1. CuIn2GeO6 (P-6m2), biaxial ε∥ = +1.2%, (0001) plane: DFT-PBEsol net magnetization 0.11 μ_B/atom